{"formula": "Al5Ir4Rh", "sg": "P4/mmm", "xc": "DFT-r2SCAN", "interband part of Im ε(ω) at a photon energy of 0.5 eV": 22, "interband part of Im ε(ω) at a photon energy of 0.75 eV": 27, "interband part of Im ε(ω) at a photon energy of 1 eV": 27, "interband part of Im ε(ω) at a photon energy of 1.25 eV": 23, "interband part of Im ε(ω) at a photon energy of 1.5 eV": 20, "interband part of Im ε(ω) at a photon energy of 2 eV": 14}
{"formula": "Zn3Ag2Ba3", "sg": "Cmcm", "xc": "DFT-r2SCAN", "interband part of Im ε(ω) at a photon energy of 0.5 eV": 96, "interband part of Im ε(ω) at a photon energy of 0.75 eV": 54, "interband part of Im ε(ω) at a photon energy of 1 eV": 37, "interband part of Im ε(ω) at a photon energy of 1.25 eV": 25, "interband part of Im ε(ω) at a photon energy of 1.5 eV": 16, "interband part of Im ε(ω) at a photon energy of 2 eV": 9.1}
{"formula": "Ir2Y7Te2", "sg": "Imm2", "xc": "DFT-r2SCAN", "interband part of Im ε(ω) at a photon energy of 0.5 eV": 45, "interband part of Im ε(ω) at a photon energy of 0.75 eV": 32, "interband part of Im ε(ω) at a photon energy of 1 eV": 31, "interband part of Im ε(ω) at a photon energy of 1.25 eV": 26, "interband part of Im ε(ω) at a photon energy of 1.5 eV": 16, "interband part of Im ε(ω) at a photon energy of 2 eV": 12}
{"formula": "Mo3V3Ge2", "sg": "R32", "xc": "DFT-r2SCAN", "interband part of Im ε(ω) at a photon energy of 3 eV": 26, "interband part of Im ε(ω) at a photon energy of 5 eV": 8.8}
{"formula": "Ga3IrY2", "sg": "P63/mmc", "xc": "DFT-r2SCAN", "interband part of Im ε(ω) at a photon energy of 3 eV": 16, "interband part of Im ε(ω) at a photon energy of 5 eV": 9.4}
{"formula": "AuPtSr", "sg": "Imma", "xc": "DFT-r2SCAN", "interband part of Im ε(ω) at a photon energy of 0.5 eV": 37, "interband part of Im ε(ω) at a photon energy of 0.75 eV": 42, "interband part of Im ε(ω) at a photon energy of 1 eV": 50, "interband part of Im ε(ω) at a photon energy of 1.25 eV": 40, "interband part of Im ε(ω) at a photon energy of 1.5 eV": 30, "interband part of Im ε(ω) at a photon energy of 2 eV": 18}
{"formula": "AlAuV2", "sg": "I4/mmm", "xc": "DFT-r2SCAN", "interband part of Im ε(ω) at a photon energy of 3 eV": 22, "interband part of Im ε(ω) at a photon energy of 5 eV": 6.6}
{"formula": "Ti6C4Sb", "sg": "Cmcm", "xc": "DFT-r2SCAN", "interband part of Im ε(ω) at a photon energy of 0.5 eV": 60, "interband part of Im ε(ω) at a photon energy of 0.75 eV": 38, "interband part of Im ε(ω) at a photon energy of 1 eV": 26, "interband part of Im ε(ω) at a photon energy of 1.25 eV": 21, "interband part of Im ε(ω) at a photon energy of 1.5 eV": 19, "interband part of Im ε(ω) at a photon energy of 2 eV": 17}
{"formula": "Ga4Zn3NiCa2", "sg": "P-4m2", "xc": "DFT-r2SCAN", "interband part of Im ε(ω) at a photon energy of 0.5 eV": 75, "interband part of Im ε(ω) at a photon energy of 0.75 eV": 39, "interband part of Im ε(ω) at a photon energy of 1 eV": 22, "interband part of Im ε(ω) at a photon energy of 1.25 eV": 17, "interband part of Im ε(ω) at a photon energy of 1.5 eV": 20, "interband part of Im ε(ω) at a photon energy of 2 eV": 14}
{"formula": "Co3Al3Si", "sg": "R-3m", "xc": "DFT-r2SCAN", "interband part of Im ε(ω) at a photon energy of 3 eV": 7.4, "interband part of Im ε(ω) at a photon energy of 5 eV": 13}
{"formula": "Bi8Ni3Ca4", "sg": "P-4m2", "xc": "r2SCAN+rVV10", "interband part of Im ε(ω) at a photon energy of 0.5 eV": 80, "interband part of Im ε(ω) at a photon energy of 0.75 eV": 45, "interband part of Im ε(ω) at a photon energy of 1 eV": 24, "interband part of Im ε(ω) at a photon energy of 1.25 eV": 17, "interband part of Im ε(ω) at a photon energy of 1.5 eV": 11, "interband part of Im ε(ω) at a photon energy of 2 eV": 7.3}
{"formula": "LaPd8Au4", "sg": "I4/mmm", "xc": "DFT-r2SCAN", "interband part of Im ε(ω) at a photon energy of 0.5 eV": 65, "interband part of Im ε(ω) at a photon energy of 0.75 eV": 41, "interband part of Im ε(ω) at a photon energy of 1 eV": 34, "interband part of Im ε(ω) at a photon energy of 1.25 eV": 28, "interband part of Im ε(ω) at a photon energy of 1.5 eV": 25, "interband part of Im ε(ω) at a photon energy of 2 eV": 20}
{"formula": "Ti4AgS8", "sg": "F-43m", "xc": "DFT-r2SCAN", "interband part of Im ε(ω) at a photon energy of 0.5 eV": 7.0, "interband part of Im ε(ω) at a photon energy of 0.75 eV": 4.8, "interband part of Im ε(ω) at a photon energy of 1 eV": 5.0, "interband part of Im ε(ω) at a photon energy of 1.25 eV": 10, "interband part of Im ε(ω) at a photon energy of 1.5 eV": 9.8, "interband part of Im ε(ω) at a photon energy of 2 eV": 10}
{"formula": "ZrGeTe", "sg": "P4/nmm", "xc": "DFT-r2SCAN", "interband part of Im ε(ω) at a photon energy of 3 eV": 13, "interband part of Im ε(ω) at a photon energy of 5 eV": 12}
{"formula": "Y5Se5S2", "sg": "C2/m", "xc": "r2SCAN+rVV10", "interband part of Im ε(ω) at a photon energy of 3 eV": 0.99, "interband part of Im ε(ω) at a photon energy of 5 eV": 9.1}
{"formula": "Pd8CuGe2", "sg": "Immm", "xc": "DFT-r2SCAN", "interband part of Im ε(ω) at a photon energy of 0.5 eV": 94, "interband part of Im ε(ω) at a photon energy of 0.75 eV": 54, "interband part of Im ε(ω) at a photon energy of 1 eV": 39, "interband part of Im ε(ω) at a photon energy of 1.25 eV": 34, "interband part of Im ε(ω) at a photon energy of 1.5 eV": 30, "interband part of Im ε(ω) at a photon energy of 2 eV": 19}
{"formula": "ZnPt2W", "sg": "P4/mmm", "xc": "DFT-r2SCAN", "interband part of Im ε(ω) at a photon energy of 3 eV": 18, "interband part of Im ε(ω) at a photon energy of 5 eV": 10}
{"formula": "Zn3Ni7Y2", "sg": "P2/m", "xc": "DFT-r2SCAN", "interband part of Im ε(ω) at a photon energy of 0.5 eV": 125, "interband part of Im ε(ω) at a photon energy of 0.75 eV": 56, "interband part of Im ε(ω) at a photon energy of 1 eV": 41, "interband part of Im ε(ω) at a photon energy of 1.25 eV": 30, "interband part of Im ε(ω) at a photon energy of 1.5 eV": 24, "interband part of Im ε(ω) at a photon energy of 2 eV": 20}
{"formula": "ordered Zr0.2Ti0.8Ir", "sg": "P4/mmm", "xc": "DFT-r2SCAN", "interband part of Im ε(ω) at a photon energy of 0.5 eV": 77, "interband part of Im ε(ω) at a photon energy of 0.75 eV": 34, "interband part of Im ε(ω) at a photon energy of 1 eV": 21, "interband part of Im ε(ω) at a photon energy of 1.25 eV": 22, "interband part of Im ε(ω) at a photon energy of 1.5 eV": 21, "interband part of Im ε(ω) at a photon energy of 2 eV": 28}
{"formula": "Ta2Ge", "sg": "Pnma", "xc": "DFT-r2SCAN", "interband part of Im ε(ω) at a photon energy of 3 eV": 16, "interband part of Im ε(ω) at a photon energy of 5 eV": 13}
{"formula": "SnIrNiMg", "sg": "F-43m", "xc": "DFT-r2SCAN", "interband part of Im ε(ω) at a photon energy of 0.5 eV": 52, "interband part of Im ε(ω) at a photon energy of 0.75 eV": 18, "interband part of Im ε(ω) at a photon energy of 1 eV": 13, "interband part of Im ε(ω) at a photon energy of 1.25 eV": 11, "interband part of Im ε(ω) at a photon energy of 1.5 eV": 10, "interband part of Im ε(ω) at a photon energy of 2 eV": 13}
{"formula": "Au3PdSc4", "sg": "Pmmm", "xc": "DFT-r2SCAN", "interband part of Im ε(ω) at a photon energy of 3 eV": 6.6, "interband part of Im ε(ω) at a photon energy of 5 eV": 8.8}
{"formula": "NiMgSi", "sg": "I4/mmm", "xc": "DFT-r2SCAN", "interband part of Im ε(ω) at a photon energy of 3 eV": 9.1, "interband part of Im ε(ω) at a photon energy of 5 eV": 8.8}
{"formula": "Sn2Ga2Ag", "sg": "P4/mbm", "xc": "DFT-r2SCAN", "interband part of Im ε(ω) at a photon energy of 3 eV": 9.8, "interband part of Im ε(ω) at a photon energy of 5 eV": 2.6}
{"formula": "In3AgPd4Sr2", "sg": "P-4m2", "xc": "DFT-r2SCAN", "interband part of Im ε(ω) at a photon energy of 0.5 eV": 72, "interband part of Im ε(ω) at a photon energy of 0.75 eV": 46, "interband part of Im ε(ω) at a photon energy of 1 eV": 34, "interband part of Im ε(ω) at a photon energy of 1.25 eV": 21, "interband part of Im ε(ω) at a photon energy of 1.5 eV": 14, "interband part of Im ε(ω) at a photon energy of 2 eV": 7.4}
{"formula": "Tl2HgS", "sg": "R3m", "xc": "r2SCAN+rVV10", "interband part of Im ε(ω) at a photon energy of 0.5 eV": 1.9, "interband part of Im ε(ω) at a photon energy of 0.75 eV": 0.79, "interband part of Im ε(ω) at a photon energy of 1 eV": 0.06, "interband part of Im ε(ω) at a photon energy of 1.25 eV": 0.18, "interband part of Im ε(ω) at a photon energy of 1.5 eV": 4.1, "interband part of Im ε(ω) at a photon energy of 2 eV": 15}
{"formula": "AuLa3N", "sg": "Cmcm", "xc": "r2SCAN+rVV10", "interband part of Im ε(ω) at a photon energy of 3 eV": 6.0, "interband part of Im ε(ω) at a photon energy of 5 eV": 7.2}
{"formula": "Ir3HfLu2", "sg": "P4/mmm", "xc": "DFT-r2SCAN", "interband part of Im ε(ω) at a photon energy of 3 eV": 10, "interband part of Im ε(ω) at a photon energy of 5 eV": 15}
{"formula": "Ga5Ag2Mg", "sg": "Pbam", "xc": "DFT-r2SCAN", "interband part of Im ε(ω) at a photon energy of 3 eV": 10, "interband part of Im ε(ω) at a photon energy of 5 eV": 2.4}
{"formula": "Os2NaK3O9", "sg": "P63/mmc", "xc": "DFT-r2SCAN", "interband part of Im ε(ω) at a photon energy of 0.5 eV": 12, "interband part of Im ε(ω) at a photon energy of 0.75 eV": 6.1, "interband part of Im ε(ω) at a photon energy of 1 eV": 1.6, "interband part of Im ε(ω) at a photon energy of 1.25 eV": 0.12, "interband part of Im ε(ω) at a photon energy of 1.5 eV": 0.31, "interband part of Im ε(ω) at a photon energy of 2 eV": 0.15}
{"formula": "LuLa2Se3", "sg": "P-3m1", "xc": "r2SCAN+rVV10", "interband part of Im ε(ω) at a photon energy of 0.5 eV": 32, "interband part of Im ε(ω) at a photon energy of 0.75 eV": 9.3, "interband part of Im ε(ω) at a photon energy of 1 eV": 4.2, "interband part of Im ε(ω) at a photon energy of 1.25 eV": 2.6, "interband part of Im ε(ω) at a photon energy of 1.5 eV": 2.6, "interband part of Im ε(ω) at a photon energy of 2 eV": 2.6}
{"formula": "AlAg3Y", "sg": "P21/m", "xc": "DFT-r2SCAN", "interband part of Im ε(ω) at a photon energy of 0.5 eV": 75, "interband part of Im ε(ω) at a photon energy of 0.75 eV": 72, "interband part of Im ε(ω) at a photon energy of 1 eV": 46, "interband part of Im ε(ω) at a photon energy of 1.25 eV": 33, "interband part of Im ε(ω) at a photon energy of 1.5 eV": 25, "interband part of Im ε(ω) at a photon energy of 2 eV": 14}